Calculated properties

AlHf4Sc (C2/m)
functional: r2SCAN meta-GGA
ε_2 at 3 eV excluding the intraband (Drude) term: 13
ε_2 at 5 eV excluding the intraband (Drude) term: 6.7

AgCuPSe4 (I-4)
functional: r2SCAN+rVV10
B_0: 34 GPa

Ag2Ga5Zn5 (C2/m)
functional: r2SCAN meta-GGA
Bader partial charge averaged over Ag sites: -0.24 e
Bader partial charge averaged over Zn sites: 0.10 e
Bader partial charge averaged over Ga sites: 0.00 e

MgZr8 (I4/mmm)
functional: r2SCAN meta-GGA
absorption cross section per particle volume (C_abs/V) for a small sphere immersed in water, 400 to 700 nm: 15 μm²/μm³
absorption cross section per particle volume (C_abs/V) for a small sphere immersed in water, 700 to 1350 nm: 4.5 μm²/μm³

Cl7PoTi3 (P3m1)
functional: r2SCAN with spin–orbit coupling
m_L(Ti) with spins along the c direction: -0.005 μ_B
m_L(Po) with spins along the c direction: 0.012 μ_B
orbital contribution to the Ti magnetic moment with spins oriented along the a axis: -0.032 μ_B
orbital contribution to the Po magnetic moment with spins oriented along the a axis: 0.010 μ_B

Al7S12Tl3 (P21)
functional: r2SCAN meta-GGA
energy above hull (E_hull): 0.0 meV/atom
E_coh: 4.20 eV/atom
density ρ: 3.61 g cm⁻³
heat of formation with spin-orbit effects included: -1.139 eV/atom

MgPd3Zn3 (R-3m)
functional: r2SCAN meta-GGA
absorption cross section per particle volume (C_abs/V) for a small sphere immersed in water, 400 to 700 nm: 30 μm²/μm³
absorption cross section per particle volume (C_abs/V) for a small sphere immersed in water, 700 to 1350 nm: 3.2 μm²/μm³

Ba2InS6Ta (P21/c)
functional: r2SCAN+rVV10
electron effective mass for density of states calculations: 0.80 m0
electron effective density of states (Nc) at 300 K: 1.8e+19 per cm³
energy distance from the lowest conduction band to the next: 0.00 eV
effective mass (holes): 2.0 m0
hole DOS mass m_dh: 4.2 m0
effective density of states in the valence band at 300 K: 2.2e+20 per cm³